## TiN(100) + 1.4 Cl/nm² (adsorbed on the bare surface), 0.71 nm² surface cell
r²SCAN+rVV10 results
number of back bonds broken in the simulation cell: 0.0

## initially bare Cu(110), after adsorbing 5.6 F per nm², 0.72 nm² cell
r²SCAN+rVV10 results
number of back bonds broken in the simulation cell: 0.0

## clean rutile TiO2(110) surface after O → 2 F exchange at 2.6 O sites per nm², 1.15 nm² surface cell
r²SCAN+rVV10 results
remark: sensitive to the slab's thickness
number of back bonds broken in the simulation cell: 0.0

## Al(110) slab, initially bare, with H surface coverage of 17.8 atoms per square nanometre, 0.90 nm² surface cell
r²SCAN+rVV10 results
remark: a rebuilt layer, which a real surface needn't reach
number of back bonds broken in the simulation cell: 27

## bare HfO2(001) (monoclinic, rearranged, 2.8 HBr adsorbed per nm²), 1.05 nm² surface cell
r²SCAN+rVV10 results
number of back bonds broken in the simulation cell: 0.0

## Si(110)-H surface (one H on each top Si atom) at an adsorbed HCl coverage of 0.8 per nm², 1.25 nm² surface cell
r²SCAN+rVV10 results
remark: a rebuilt layer, which a real surface needn't reach
number of back bonds broken in the simulation cell: 1

## a rearranged form of bare β-Ga2O3(010), after adsorbing 7.3 H per nm², 1.37 nm² cell
r²SCAN+rVV10 results
remark: a rebuilt layer, which a real surface needn't reach
number of back bonds broken in the simulation cell: 14

## previously adsorbate-free (10-10) face of AlN loaded with 2.2 HBr per square nanometer, 0.93 nm² surface cell
r²SCAN+rVV10 results
number of back bonds broken in the simulation cell: 0.0